Computed values

Crystal; Symmetry; Case; Theory; Result
(11-22)-oriented hexagonal ScBeZn surface; #187; -; r2SCAN; surface energy per unit area 1.5 J m⁻²
monoclinic CsGaSnS4; #13; -; r2SCAN+rVV10; compression modulus 28 GPa
hexagonal LiRu7Rh4; #187; no spin; r2SCAN; "mass density 11.48 g/cc; cohesive energy (E_coh) 5.64 eV per atom; N(E_F) 0.801 per eV per atom"
monoclinic Tl6Se3I; #11; -; r2SCAN+rVV10; magnetization M 0.0 μB/atom
MgAl2SiN4; Cmc21; -; r2SCAN+rVV10; "mass density 3.23 g/cc; energy relative to competing phases 49 meV/atom; cohesive energy (E_coh) 5.67 eV per atom"
rhombohedral ordered Bi2Te2.5S0.5; #166; -; HSE06; calculated minimum direct band gap 0.70 eV
ZnBiSb; P41212; -; r2SCAN+rVV10; "mass density 6.73 g/cc; energy relative to competing phases 83 meV/atom; cohesive energy (E_coh) 2.30 eV per atom"
Be2Mn2Al3Rh5Se16; P2; -; HSE06; calculated band gap 1.3 eV